First-principles data

Sb2(AsO4)(PO4) (space group P21/m); r²SCAN; electron density-of-states effective mass: 3.67 m_0; minimum directional electron effective mass: 0.64 m_0; electron effective mass in the heaviest direction: 2.72 m_0; energy separation to the next conduction band at the CBM: 0.04 eV; DOS effective mass md* for holes: 2.36 m_0; lowest hole effective mass in any crystal direction: 0.49 m_0
ZnMgO2 (space group I41/amd, No. 141); r²SCAN; electron density-of-states effective mass: 0.302 m_0; minimum directional electron effective mass: 0.304 m_0; electron effective mass in the heaviest direction: 0.312 m_0; energy separation to the next conduction band at the CBM: 3.41 eV; DOS effective mass md* for holes: 5.201 m_0; lowest hole effective mass in any crystal direction: 0.639 m_0
CaHfS3 (space group Cmcm); r2SCAN+rVV10; electron density-of-states effective mass: 0.52 m_0; minimum directional electron effective mass: 0.22 m_0; electron effective mass in the heaviest direction: 1.09 m_0; energy separation to the next conduction band at the CBM: 0.59 eV; DOS effective mass md* for holes: 0.52 m_0; lowest hole effective mass in any crystal direction: 0.34 m_0
Re4Se3S5 (space group P1, No. 1); r2SCAN+rVV10; electron density-of-states effective mass: 1.31 m_0; minimum directional electron effective mass: 0.51 m_0; electron effective mass in the heaviest direction: 6.23 m_0; energy separation to the next conduction band at the CBM: 0.81 eV; DOS effective mass md* for holes: 2.33 m_0; lowest hole effective mass in any crystal direction: 0.90 m_0
AgAuBr2 (space group C2/m); r²SCAN; electron density-of-states effective mass: 0.62 m_0; minimum directional electron effective mass: 0.30 m_0; electron effective mass in the heaviest direction: 1.01 m_0; energy separation to the next conduction band at the CBM: 1.52 eV; DOS effective mass md* for holes: 0.74 m_0; lowest hole effective mass in any crystal direction: 0.42 m_0
HfMgTl2S4 (space group I-42m, No. 121); r2SCAN+rVV10; electron density-of-states effective mass: 0.38 m_0; minimum directional electron effective mass: 0.20 m_0; electron effective mass in the heaviest direction: 0.56 m_0; energy separation to the next conduction band at the CBM: 1.24 eV; DOS effective mass md* for holes: 1.15 m_0; lowest hole effective mass in any crystal direction: 0.62 m_0
Sn2ZnMgO6 (space group R3, No. 146); r²SCAN; electron density-of-states effective mass: 0.27 m_0; minimum directional electron effective mass: 0.28 m_0; electron effective mass in the heaviest direction: 0.28 m_0; energy separation to the next conduction band at the CBM: 4.21 eV; DOS effective mass md* for holes: 4.90 m_0; lowest hole effective mass in any crystal direction: 3.09 m_0
GaZn2SbO6 (space group R3, No. 146); r²SCAN; electron density-of-states effective mass: 0.24 m_0; minimum directional electron effective mass: 0.25 m_0; electron effective mass in the heaviest direction: 0.25 m_0; energy separation to the next conduction band at the CBM: 4.43 eV; DOS effective mass md* for holes: 7.05 m_0; lowest hole effective mass in any crystal direction: 2.83 m_0
LiMnAuTe2 (space group P3m1); r2SCAN+rVV10; electron density-of-states effective mass: 0.43 m_0; minimum directional electron effective mass: 0.52 m_0; electron effective mass in the heaviest direction: 0.61 m_0; energy separation to the next conduction band at the CBM: 0.14 eV; DOS effective mass md* for holes: 1.22 m_0; lowest hole effective mass in any crystal direction: 0.51 m_0
PtCd2Te2Br4 (space group P-3m1, No. 164); r²SCAN; electron density-of-states effective mass: 3.78 m_0; minimum directional electron effective mass: 0.41 m_0; electron effective mass in the heaviest direction: 10.22 m_0; energy separation to the next conduction band at the CBM: 0.89 eV; hole density-of-states effective mass (r2SCAN): 3.88 m_0; lowest hole effective mass in any crystal direction: 0.73 m_0
CaMgGe2N4 (space group I-4); r²SCAN; electron density-of-states effective mass: 0.26 m_0; minimum directional electron effective mass: 0.26 m_0; electron effective mass in the heaviest direction: 0.27 m_0; energy separation to the next conduction band at the CBM: 1.63 eV; DOS effective mass md* for holes: 2.40 m_0; lowest hole effective mass in any crystal direction: 0.75 m_0
Ga5CuSe8 (space group P-42m, No. 111); r²SCAN; electron density-of-states effective mass: 0.16 m_0; minimum directional electron effective mass: 0.16 m_0; electron effective mass in the heaviest direction: 0.19 m_0; energy separation to the next conduction band at the CBM: 0.67 eV; DOS effective mass md* for holes: 4.23 m_0; lowest hole effective mass in any crystal direction: 0.93 m_0